| crystal | case | theory | remark | I_IR per cell (E ⊥ surface) [km/mol] |
|---|---|---|---|---|
| 4H-SiC(0001) surface with each topmost Si atom terminated by one OH group | band of the O-H stretch of weakly hydrogen-bonded OH bonded to Si (6 modes per cell) at the reacting site after the step O-H* + MoO2Cl2 → O-MoO2Cl* + HCl, cell area 1.0 nm² | PBEsol | not checked against measurements; an idealized termination; the product may have lower forms | 140 |